First-principles data

Compound & Space group & Theory & Bulk modulus K [GPa] \\
\hline
Co2CuSn4 & R-3m & GGA-PBEsol & 111 \\
SnGe4 & I41/a & GGA-PBEsol & 60 \\